r2SCAN predicts that Y2WO6 (P42/mnm) has a vibrational Helmholtz free energy at 50 K of 64 meV per atom, a vibrational Helmholtz free energy at 100 K of 62 meV per atom, a vibrational Helmholtz free energy at 200 K of 53 meV per atom, a vibrational Helmholtz free energy at 298 K of 35 meV per atom, a vibrational Helmholtz free energy at 600 K of -55 meV per atom and a vibrational Helmholtz free energy at 1000 K of -229 meV per atom.
r²SCAN+U predicts that monoclinic MnP2O7 (P21, No. 4) has a vibrational Helmholtz free energy at 50 K of 99 meV per atom, a vibrational Helmholtz free energy at 100 K of 99 meV per atom, a vibrational Helmholtz free energy at 200 K of 93 meV per atom, a vibrational Helmholtz free energy at 298 K of 82 meV per atom, a vibrational Helmholtz free energy at 600 K of 18 meV per atom and a vibrational Helmholtz free energy at 1000 K of -117 meV per atom.
r²SCAN+U gives trigonal Cr2UO6 (P-31m, No. 162) a vibrational Helmholtz free energy at 50 K of 69 meV per atom, a vibrational Helmholtz free energy at 100 K of 68 meV per atom, a vibrational Helmholtz free energy at 200 K of 62 meV per atom, a vibrational Helmholtz free energy at 298 K of 48 meV per atom, a vibrational Helmholtz free energy at 600 K of -30 meV per atom and a vibrational Helmholtz free energy at 1000 K of -188 meV per atom.
r²SCAN+rVV10 predicts that beta-Cd(OH)2 has a vibrational Helmholtz free energy at 50 K of 151 meV per atom, a vibrational Helmholtz free energy at 100 K of 149 meV per atom, a vibrational Helmholtz free energy at 200 K of 140 meV per atom, a vibrational Helmholtz free energy at 298 K of 125 meV per atom, a vibrational Helmholtz free energy at 600 K of 46 meV per atom and a vibrational Helmholtz free energy at 1000 K of -106 meV per atom.
r2SCAN predicts that tetragonal UFe2Ge2 (I4/mmm, No. 139) has a vibrational Helmholtz free energy at 50 K of 29 meV per atom, a vibrational Helmholtz free energy at 100 K of 24 meV per atom, a vibrational Helmholtz free energy at 200 K of 2 meV per atom, a vibrational Helmholtz free energy at 298 K of -31 meV per atom, a vibrational Helmholtz free energy at 600 K of -174 meV per atom and a vibrational Helmholtz free energy at 1000 K of -423 meV per atom.
r2SCAN gives orthorhombic K2C2O4 (Pbam, No. 55) a vibrational Helmholtz free energy at 50 K of 93 meV per atom, a vibrational Helmholtz free energy at 100 K of 91 meV per atom, a vibrational Helmholtz free energy at 200 K of 78 meV per atom, a vibrational Helmholtz free energy at 298 K of 58 meV per atom, a vibrational Helmholtz free energy at 600 K of -36 meV per atom and a vibrational Helmholtz free energy at 1000 K of -211 meV per atom.
r²SCAN+U+rVV10 predicts that trigonal MnHfBr6 (P-31c, No. 163) has a vibrational Helmholtz free energy at 50 K of 20 meV per atom, a vibrational Helmholtz free energy at 100 K of 13 meV per atom, a vibrational Helmholtz free energy at 200 K of -15 meV per atom, a vibrational Helmholtz free energy at 298 K of -55 meV per atom, a vibrational Helmholtz free energy at 600 K of -221 meV per atom and a vibrational Helmholtz free energy at 1000 K of -502 meV per atom.
r²SCAN+rVV10 gives CrZr3S8 (R-3m) a vibrational Helmholtz free energy at 50 K of 39 meV per atom, a vibrational Helmholtz free energy at 100 K of 36 meV per atom, a vibrational Helmholtz free energy at 200 K of 21 meV per atom, a vibrational Helmholtz free energy at 298 K of -4 meV per atom, a vibrational Helmholtz free energy at 600 K of -123 meV per atom and a vibrational Helmholtz free energy at 1000 K of -340 meV per atom.
r²SCAN+rVV10 predicts that orthorhombic Ca4BiNTe (Cmcm, No. 63) has a vibrational Helmholtz free energy at 50 K of 33 meV per atom, a vibrational Helmholtz free energy at 100 K of 28 meV per atom, a vibrational Helmholtz free energy at 200 K of 9 meV per atom, a vibrational Helmholtz free energy at 298 K of -22 meV per atom, a vibrational Helmholtz free energy at 600 K of -157 meV per atom and a vibrational Helmholtz free energy at 1000 K of -395 meV per atom.
r2SCAN predicts that monoclinic RbBe2F5 (C2, No. 5) has a vibrational Helmholtz free energy at 50 K of 71 meV per atom, a vibrational Helmholtz free energy at 100 K of 68 meV per atom, a vibrational Helmholtz free energy at 200 K of 55 meV per atom, a vibrational Helmholtz free energy at 298 K of 34 meV per atom, a vibrational Helmholtz free energy at 600 K of -64 meV per atom and a vibrational Helmholtz free energy at 1000 K of -247 meV per atom.
r²SCAN+U gives monoclinic Mg2CoNb2O8 (C2/c, No. 15) a vibrational Helmholtz free energy at 50 K of 71 meV per atom, a vibrational Helmholtz free energy at 100 K of 70 meV per atom, a vibrational Helmholtz free energy at 200 K of 63 meV per atom, a vibrational Helmholtz free energy at 298 K of 48 meV per atom, a vibrational Helmholtz free energy at 600 K of -30 meV per atom and a vibrational Helmholtz free energy at 1000 K of -190 meV per atom.
r²SCAN+U gives monoclinic CuNiF4 (P21/c, No. 14) a vibrational Helmholtz free energy at 50 K of 52 meV per atom, a vibrational Helmholtz free energy at 100 K of 50 meV per atom, a vibrational Helmholtz free energy at 200 K of 39 meV per atom, a vibrational Helmholtz free energy at 298 K of 19 meV per atom, a vibrational Helmholtz free energy at 600 K of -80 meV per atom and a vibrational Helmholtz free energy at 1000 K of -270 meV per atom.
r2SCAN predicts that tetragonal BaPd2O3 (I41/amd, No. 141) has a vibrational Helmholtz free energy at 50 K of 55 meV per atom, a vibrational Helmholtz free energy at 100 K of 51 meV per atom, a vibrational Helmholtz free energy at 200 K of 37 meV per atom, a vibrational Helmholtz free energy at 298 K of 14 meV per atom, a vibrational Helmholtz free energy at 600 K of -94 meV per atom and a vibrational Helmholtz free energy at 1000 K of -294 meV per atom.
r²SCAN+rVV10 predicts that monoclinic Sb4Te3Se3 (Cm, No. 8) has a vibrational Helmholtz free energy at 50 K of 16 meV per atom, a vibrational Helmholtz free energy at 100 K of 8 meV per atom, a vibrational Helmholtz free energy at 200 K of -23 meV per atom, a vibrational Helmholtz free energy at 298 K of -65 meV per atom, a vibrational Helmholtz free energy at 600 K of -241 meV per atom and a vibrational Helmholtz free energy at 1000 K of -534 meV per atom.
r²SCAN+rVV10 gives orthorhombic C2H6N4O4PRb (Fdd2, No. 43) a vibrational Helmholtz free energy at 50 K of 184 meV per atom, a vibrational Helmholtz free energy at 100 K of 182 meV per atom, a vibrational Helmholtz free energy at 200 K of 175 meV per atom, a vibrational Helmholtz free energy at 298 K of 164 meV per atom, a vibrational Helmholtz free energy at 600 K of 106 meV per atom and a vibrational Helmholtz free energy at 1000 K of -11 meV per atom.
r2SCAN predicts that orthorhombic Cu2SiTe2Se (Cmc21, No. 36) has a vibrational Helmholtz free energy at 50 K of 28 meV per atom, a vibrational Helmholtz free energy at 100 K of 23 meV per atom, a vibrational Helmholtz free energy at 200 K of 0.0 meV per atom, a vibrational Helmholtz free energy at 298 K of -33 meV per atom, a vibrational Helmholtz free energy at 600 K of -179 meV per atom and a vibrational Helmholtz free energy at 1000 K of -431 meV per atom.
r2SCAN gives CuIn5S8 (F-43m) a vibrational Helmholtz free energy at 50 K of 35 meV per atom, a vibrational Helmholtz free energy at 100 K of 31 meV per atom, a vibrational Helmholtz free energy at 200 K of 13 meV per atom, a vibrational Helmholtz free energy at 298 K of -16 meV per atom, a vibrational Helmholtz free energy at 600 K of -145 meV per atom and a vibrational Helmholtz free energy at 1000 K of -376 meV per atom.
r²SCAN+U+rVV10 gives trigonal MnCr2O8 (P-3, No. 147) a vibrational Helmholtz free energy at 50 K of 81 meV per atom, a vibrational Helmholtz free energy at 100 K of 80 meV per atom, a vibrational Helmholtz free energy at 200 K of 72 meV per atom, a vibrational Helmholtz free energy at 298 K of 57 meV per atom, a vibrational Helmholtz free energy at 600 K of -22 meV per atom and a vibrational Helmholtz free energy at 1000 K of -179 meV per atom.
r²SCAN+U gives double perovskite Ca2CrSbO6 a vibrational Helmholtz free energy at 50 K of 67 meV per atom, a vibrational Helmholtz free energy at 100 K of 66 meV per atom, a vibrational Helmholtz free energy at 200 K of 59 meV per atom, a vibrational Helmholtz free energy at 298 K of 44 meV per atom, a vibrational Helmholtz free energy at 600 K of -37 meV per atom and a vibrational Helmholtz free energy at 1000 K of -200 meV per atom.
r2SCAN gives triclinic KH2C10O8S4 (P-1, No. 2) a vibrational Helmholtz free energy at 50 K of 123 meV per atom, a vibrational Helmholtz free energy at 100 K of 121 meV per atom, a vibrational Helmholtz free energy at 200 K of 111 meV per atom, a vibrational Helmholtz free energy at 298 K of 96 meV per atom, a vibrational Helmholtz free energy at 600 K of 24 meV per atom and a vibrational Helmholtz free energy at 1000 K of -118 meV per atom.
r²SCAN+rVV10 predicts that tetragonal LiOH (P4/nmm, No. 129) has a vibrational Helmholtz free energy at 50 K of 147 meV per atom, a vibrational Helmholtz free energy at 100 K of 146 meV per atom, a vibrational Helmholtz free energy at 200 K of 141 meV per atom, a vibrational Helmholtz free energy at 298 K of 129 meV per atom, a vibrational Helmholtz free energy at 600 K of 64 meV per atom and a vibrational Helmholtz free energy at 1000 K of -70 meV per atom.
r2SCAN predicts that cubic RhAsTe (P213, No. 198) has a vibrational Helmholtz free energy at 50 K of 33 meV per atom, a vibrational Helmholtz free energy at 100 K of 30 meV per atom, a vibrational Helmholtz free energy at 200 K of 14 meV per atom, a vibrational Helmholtz free energy at 298 K of -13 meV per atom, a vibrational Helmholtz free energy at 600 K of -139 meV per atom and a vibrational Helmholtz free energy at 1000 K of -365 meV per atom.
r2SCAN gives rhombohedral La6PtO12 (R-3, No. 148) a vibrational Helmholtz free energy at 50 K of 51 meV per atom, a vibrational Helmholtz free energy at 100 K of 49 meV per atom, a vibrational Helmholtz free energy at 200 K of 36 meV per atom, a vibrational Helmholtz free energy at 298 K of 15 meV per atom, a vibrational Helmholtz free energy at 600 K of -88 meV per atom and a vibrational Helmholtz free energy at 1000 K of -283 meV per atom.
r²SCAN+rVV10 gives monoclinic Ag2In2Se3S (C2, No. 5) a vibrational Helmholtz free energy at 50 K of 23 meV per atom, a vibrational Helmholtz free energy at 100 K of 16 meV per atom, a vibrational Helmholtz free energy at 200 K of -12 meV per atom, a vibrational Helmholtz free energy at 298 K of -51 meV per atom, a vibrational Helmholtz free energy at 600 K of -215 meV per atom and a vibrational Helmholtz free energy at 1000 K of -491 meV per atom.